Computed values

[PBE+D4] Al₃As₂Sb (Cm, no. 8): ΔEf = -0.27 eV/atom
[LDA] ordered CoGe₀.₂₅Si₀.₇₅ (R3, no. 146) (remark: doubtful: it includes the strain energy of another functional's geometry): ΔEf = -0.63 eV/atom
[vdW-DF] Hg₃S₂Te (P3m1, no. 156): ΔEf = -0.22 eV/atom
[LAK] Fe₂CoNi (R3̄m, no. 166) (remark: doubtful: it includes the strain energy of another functional's geometry): ΔEf = 0.10 eV/atom
[AM05] TiO₂ (P4₂/nmc, no. 137): ΔEf = -3.04 eV/atom; vs measured: TiO2 (phase not stated): formation enthalpy -3.264 eV/atom (298 K)
[LAK] Pb₂BiTaO₆ (P4/mmm, no. 123) (remark: doubtful: it includes the strain energy of another functional's geometry): ΔEf = -1.74 eV/atom
[optB88-vdW] Ge4SSe2Te (Pm): ΔEf = -0.28 eV/atom
[MACE-MPA-0 (machine-learned potential)] ZrHfSi2 (Pm): ΔEf = -0.89 eV/atom
[PBEsol] ordered GeS₀.₄Se₀.₆ (C2/m, no. 12): ΔEf = -0.25 eV/atom
[PET-OMAD-S (machine-learned potential)] AlGaCdS₄, isolated sheet: ΔEf = -0.67 eV/atom
[PBEsol] Hg₂SnSe₄ (I4̄, no. 82): ΔEf = -0.26 eV/atom
[r2SCAN] Sr₂CoTeO₆ (I4/m, no. 87) (remark: doubtful: it includes the strain energy of another functional's geometry): ΔEf = -2.09 eV/atom